DFT results

Ru(dmpd)2 adsorbed on Ru(0001), dmpd: 2,4-dimethylpentadienyl
functional: rev-vdW-DF2
C-H bond length within the adsorbate: 1.16 Å

adsorbed WO(C6H6) on W(110)
functional: rev-vdW-DF2
remark: an adsorbate's ring lies on the surface, and has nearly left its metal
C-H bond length within the adsorbate: 1.15 Å
W-O bond length within the adsorbate: 1.89 Å